Formula; Space group; System; Method; Remark; Result
C10H10Br2N2; P-1, No. 2; -; r2SCAN+D3(BJ); without LO-TO splitting; highest-frequency Γ mode without LO–TO splitting 3221 cm^-1
ZnMn2SnO6; R3, No. 146; FM; PBEsol; -; B0 177 GPa
Sn4Te3SeH4I4; R3m, No. 160; -; rVV10; without LO-TO splitting; highest-frequency Γ mode without LO–TO splitting 1340 cm^-1
Fe7Mn3; P3m1, No. 156; -; SOGGA; -; density of states within about 0.2 eV of the Fermi energy 1.230 states/eV per atom
Hf2Ti2Ge3; C2/m; -; WC; doubtful: it includes the strain energy of another functional's geometry; ΔHf -0.5 eV/atom
iron palladium (FePd); R-3m, No. 166; -; PBEsol; -; average volume per atom 13 Å³/atom
Nb3GeN; Cmcm, No. 63; -; PET-OMat-S (machine-learned potential); -; average volume per atom 15 Å³/atom
U2Ni3Al; P63/mmc, No. 194; -; v2-sregTM; -; magnetic moment per atom 0.5 μ_B/atom
Mn2Ag2AsS6; C2/m, No. 12; AFM stacking of FM (100) layers; PBEsol; -; "volumetric mass density 4.636 g/cm³; mean nearest-neighbour distance 2.302 Å"
Pb6Mg4Se4TeS5; Pm, No. 6; -; r²SCAN; -; average volume per atom 25 Å³/atom
Ru2NiCu2Al5; Cm, No. 8; -; SevenNet-l3i5 (machine-learned potential); -; lowest optical-branch frequency at the BZ center (negative for an imaginary mode) 103.1 cm^-1
Ca5P8; C2/m, No. 12; (001) plane strained biaxially by -1%; r²SCAN; doubtful; average electron effective mass 0.48 mₑ
NbPt3S8; P-3m1, No. 164; -; r2SCAN+D3(BJ); -; "a-axis lattice constant 3.507 Å; lattice parameter c 21.42 Å; volumetric mass density 6.802 g/cm³; mean nearest-neighbour distance 2.408 Å; shortest Pt–X distance (X in the first shell) 2.376 Å; distance from Pt to its farthest first-shell neighbor 2.380 Å"
MgSc2GeN4; I-42m, No. 121; -; GLLB-SC; -; calculated Eg^dir 5.282 eV
FeCo3Au3; Cm, No. 8; -; HSE06; -; "density of states within about 0.2 eV of the Fermi energy 0.300 states/eV per atom; spin polarisation near the Fermi level -31.49 %; largest atomic spin magnetic moment 3.327 μ_B"
NiCu2Sn4; C2/m, No. 12; -; LDA; doubtful: it includes the strain energy of another functional's geometry; ΔHf -0.1 eV/atom
In5GaAlAs7; R3m, No. 160; -; r²SCAN; -; density of states within about 0.4 eV of the Fermi energy 0.442 states/eV per atom
C6H14O5; C2, No. 5; pressurized to 4.5 GPa; r2SCAN+D3(BJ); -; lowest optical-branch frequency at the BZ center (negative for an imaginary mode) 73.07 cm^-1
Hf4C2AsSe; P-6m2; -0.75% biaxial strain in the (0001) plane; WC; -; density of states within about 0.2 eV of the Fermi energy 0.311 states/eV per atom
SiC2N4; Pn-3m; +3% biaxial strain in the (001) plane, other dimensions held; WC; -; "strain-induced change in total energy 24.00 meV per atom; average in-plane stress (tensile positive) 5.581 GPa"
Pt3Pd2In; Fddd, No. 70; -; vdW-DF2; -; density of states within about 0.4 eV of the Fermi energy 0.828 states/eV per atom
C6H4BClF3AsO2; C2/c, No. 15; -; r2SCAN+D3(BJ); -; average electron effective mass 3.59 mₑ
AuAlSiSe4; I-4, No. 82; -; MS2; -; average electron effective mass 0.20 mₑ
NbW2Mo8; C2/m; -2.4% biaxial strain in the (010) plane, other dimensions held; HSE03; -; "density of states within about 0.4 eV of the Fermi energy 0.424 states/eV per atom; strain-induced change in total energy 41.13 meV per atom; average in-plane stress (tensile positive) -18.51 GPa"